[r²SCAN] barium ruthenium rhodium phosphide (BaRuRhP2) in I-4m2, #119, neutral phosphorus vacancy, vs. pure elements, 25 atoms/cell: defect formation energy = 3.58 eV
[WC] Al3As4Ga2P in R3m, #160, neutral antisite aluminum on the phosphorus sublattice, vs. pure elements, 70 atoms/cell (remark: doubtful: it includes the strain energy of another functional's geometry): defect formation energy = 2.97 eV
[rVV10] TiSnPt2S8 in P3m1, neutral Pt vacancy (site 1 of 2), 36-atom cell, from the pure elements: defect formation energy = 4.31 eV
[r²SCAN] yttrium iridium copper phosphide (Y2Ir4CuP3) in P-4m2, #115, neutral yttrium vacancy, vs. pure elements, 40 atoms/cell: defect formation energy = 4.34 eV
[HSE06] AgGeLaTe3 in P21/m, #11, neutral antisite germanium on the tellurium sublattice (next to 1 Ag, 2 Ge and 3 La), vs. pure elements, 24 atoms/cell (remark: doubtful: it includes the strain energy of another functional's geometry): defect formation energy = 2.69 eV
[HSE06] intermetallic CaLa2Zn in P4mm, #99, neutral antisite lanthanum on the calcium sublattice, vs. pure elements, 32 atoms/cell (remark: doubtful: it includes the strain energy of another functional's geometry): defect formation energy = -0.30 eV
[HSE06] intermetallic Fe2RhPd in P4/mmm, #123, neutral antisite palladium on the iron sublattice, vs. pure elements, 32 atoms/cell (remark: doubtful: it includes the strain energy of another functional's geometry): defect formation energy = -0.09 eV
[LDA] calcium copper nitride (Ca2CuN2) in I4/mmm, #139, neutral copper self-interstitial, vs. pure elements, 25 atoms/cell (remark: doubtful: it includes the strain energy of another functional's geometry): defect formation energy = 1.07 eV
[LDA] KO4S in P-1, #2, neutral oxygen vacancy (site 3 of 4), vs. pure elements, 24 atoms/cell (remark: doubtful: it includes the strain energy of another functional's geometry): defect formation energy = 2.72 eV
[PET-OMat-S (machine-learned potential)] La2Ir3CoSi4 in P-4m2, neutral Si vacancy (next to 2 Co, 2 Ir and 1 Si), 30-atom cell, from the pure elements: defect formation energy = 3.01 eV
[r²SCAN] Cu2In3 in P-3m1, neutral In vacancy (6-fold site), 30-atom cell, In-rich: defect formation energy = 0.48 eV
[PET-OMat-S (machine-learned potential)] Al2O3 (aluminium oxide) in Pm, #6, neutral aluminum vacancy (site 5 of 6), supercell size: 30 atoms, chemical potential limit: Al-rich: defect formation energy = 11.09 eV
[MACE-MPA-0 (machine-learned potential)] intermetallic MgSc4Ag5 in P4/mmm, #123, neutral silver vacancy (site 3 of 3), vs. pure elements, 40 atoms/cell: defect formation energy = 1.48 eV
[PBEsol] zinc chromium gallium selenide (Zn2Cr3GaSe8) in R-3m, #166, neutral gallium self-interstitial, vs. pure elements, 28 atoms/cell (remark: not the ground state): defect formation energy = 1.44 eV
[PBEsol] CGeSi2 in Pmm2, #25, neutral silicon vacancy (site 5 of 6), vs. pure elements, 48 atoms/cell: defect formation energy = -1.01 eV
[PBEsol] tantalum ruthenium boride (TaRu3B) in Pm-3m, #221, neutral ruthenium self-interstitial, vs. pure elements, 40 atoms/cell: defect formation energy = 4.20 eV
[PBEsol] intermetallic Zr4MoIr3 in I4/mmm, #139, neutral zirconium vacancy, vs. pure elements, 32 atoms/cell (remark: doubtful): defect formation energy = 3.91 eV
[GAM] ruthenium oxide (Ru2O5) in C2/m, #12, neutral ruthenium vacancy, supercell size: 28 atoms, chemical potential limit: O-rich (remark: doubtful: it includes the strain energy of another functional's geometry): defect formation energy = 1.84 eV
[PET-OMAD-S (machine-learned potential)] intermetallic BaSrZn2Sn2 in P-3m1, #164, neutral antisite zinc on the tin sublattice, vs. pure elements, 24 atoms/cell: defect formation energy = 1.33 eV
[SevenNet-l3i5 (machine-learned potential)] SSeZr in P2/m, #10, neutral zirconium vacancy (next to 2 S and 4 Se), vs. pure elements, 24 atoms/cell (remark: doubtful: it includes the strain energy of another functional's geometry): defect formation energy = 6.52 eV
[r²SCAN] intermetallic Ca2Pt3CuAl4 in P-4m2, #115, neutral antisite aluminum on the platinum sublattice (4-fold site), vs. pure elements, 30 atoms/cell: defect formation energy = 2.03 eV
[r2SCAN+SOC] lanthanum tin germanide (La6SnGe) in P4/mmm, #123, neutral germanium vacancy, vs. pure elements, 32 atoms/cell: defect formation energy = 3.28 eV
[HSE06] magnesium cadmium zinc selenide (MgCd6ZnSe8) in I-4m2, #119, neutral interstitial oxygen, vs. pure elements, 32 atoms/cell (remark: doubtful: it includes the strain energy of another functional's geometry): defect formation energy = -0.04 eV
[PBEsol] AsGa4N2P in Cm, #8, neutral arsenic self-interstitial, vs. pure elements, 32 atoms/cell (remark: doubtful: the cell isn't fully relaxed): defect formation energy = 2.40 eV
[r²SCAN] intermetallic Ta6W5Al in C2/m, #12, neutral tantalum vacancy (next to 2 Al, 6 Ta and 6 W), vs. pure elements, 24 atoms/cell: defect formation energy = 4.23 eV
[LDA] calcium manganese tin selenide (Ca2MnSnSe4) in P2/m, #10, neutral calcium vacancy (site 2 of 2), vs. pure elements, 32 atoms/cell (remark: doubtful: it includes the strain energy of another functional's geometry): defect formation energy = 4.34 eV
[PBEsol] scandium cobalt antimonide (Sc4CoSb) in C2/c, #15, neutral antisite antimony on the scandium sublattice (13-fold site), vs. pure elements, 24 atoms/cell: defect formation energy = -1.71 eV
[r²SCAN] Cd4Zn3Se2Te5 in R3m, neutral Cd vacancy (next to 4 Te), 42-atom cell, from the pure elements: defect formation energy = 2.34 eV
[PBEsol] HfTi2O6 in P1, neutral O vacancy (site 3 of 6), 36-atom cell, from the pure elements: defect formation energy = 4.75 eV
[rev-vdW-DF2] indium gallium arsenide (InGaAs2) in I-42m, #121, neutral gallium vacancy (site 2 of 2), vs. pure elements, 32 atoms/cell (remark: doubtful: it includes the strain energy of another functional's geometry): defect formation energy = 2.70 eV
[r2SCAN+rVV10] Mg3HfTi2N6 in C2/m, neutral N interstitial, 48-atom cell, from the pure elements (remark: doubtful: it includes the strain energy of another functional's geometry): defect formation energy = 3.58 eV
[HSE06] intermetallic HfZr2Cu in P4/mmm, #123, neutral zirconium self-interstitial, vs. pure elements, 32 atoms/cell (remark: doubtful: it includes the strain energy of another functional's geometry): defect formation energy = 4.21 eV